Computed values

With r2SCAN+rVV10, we obtain for glassy Al2O3-SiO2-BaO (40.8 mol% Al2O3 and 9.9 mol% BaO, balance SiO2) (remark: a learned potential made the glass) a harmonic lattice specific heat CV at 500 K of 0.876 J/g·K and a harmonic lattice specific heat CV at 600 K of 0.926 J/g·K.

Calculations on glassy Si0.77H0.23 (density 2.113 g/cm³) with r2SCAN+rVV10 (remark: a learned potential made the glass) yield a harmonic lattice specific heat CV at 100 K of 0.310 J/g·K, a harmonic lattice specific heat CV at 150 K of 0.483 J/g·K, a harmonic lattice specific heat CV at 200 K of 0.623 J/g·K, a harmonic lattice specific heat CV at 250 K of 0.727 J/g·K, a harmonic lattice specific heat CV at 300 K of 0.801 J/g·K and a harmonic lattice specific heat CV at 400 K of 0.896 J/g·K.

With r2SCAN, we obtain for non-crystalline Fe55B20Co20Ta5 (remark: a learned potential made the glass) a harmonic lattice specific heat CV at 500 K of 0.435 J/g·K and a harmonic lattice specific heat CV at 600 K of 0.442 J/g·K.

Calculations on non-crystalline Cu43B30Ni16Zr11 with r2SCAN (remark: a learned potential made the glass) yield a harmonic lattice specific heat CV at 100 K of 0.228 J/g·K, a harmonic lattice specific heat CV at 150 K of 0.310 J/g·K, a harmonic lattice specific heat CV at 200 K of 0.361 J/g·K, a harmonic lattice specific heat CV at 250 K of 0.396 J/g·K, a harmonic lattice specific heat CV at 300 K of 0.419 J/g·K and a harmonic lattice specific heat CV at 400 K of 0.448 J/g·K.

With r2SCAN+rVV10, we obtain for amorphous Sb24As10Te58Se8 (remark: a learned potential made the glass) a harmonic lattice specific heat CV at 100 K of 0.176 J/g·K, a harmonic lattice specific heat CV at 150 K of 0.194 J/g·K, a harmonic lattice specific heat CV at 200 K of 0.202 J/g·K, a harmonic lattice specific heat CV at 250 K of 0.206 J/g·K, a harmonic lattice specific heat CV at 300 K of 0.208 J/g·K and a harmonic lattice specific heat CV at 400 K of 0.210 J/g·K.

With r2SCAN+rVV10, we obtain for amorphous Hf59Si30Zr11 oxide (remark: a learned potential made the glass) a harmonic lattice specific heat CV at 100 K of 0.137 J/g·K, a harmonic lattice specific heat CV at 150 K of 0.207 J/g·K, a harmonic lattice specific heat CV at 200 K of 0.262 J/g·K, a harmonic lattice specific heat CV at 250 K of 0.306 J/g·K, a harmonic lattice specific heat CV at 300 K of 0.339 J/g·K and a harmonic lattice specific heat CV at 400 K of 0.384 J/g·K.

With r2SCAN+rVV10, we obtain for glassy Si0.2B0.72C0.08 (density 2.234 g/cm³) (remark: a learned potential made the glass) a harmonic lattice specific heat CV at 500 K of 1.38 J/g·K and a harmonic lattice specific heat CV at 600 K of 1.47 J/g·K.

Calculations on glassy Hf0.83Al0.17O1.77N0.09 with r2SCAN+rVV10 (remark: a learned potential made the glass) yield a harmonic lattice specific heat CV at 100 K of 0.119 J/g·K, a harmonic lattice specific heat CV at 150 K of 0.178 J/g·K, a harmonic lattice specific heat CV at 200 K of 0.226 J/g·K, a harmonic lattice specific heat CV at 250 K of 0.263 J/g·K, a harmonic lattice specific heat CV at 300 K of 0.291 J/g·K and a harmonic lattice specific heat CV at 400 K of 0.326 J/g·K.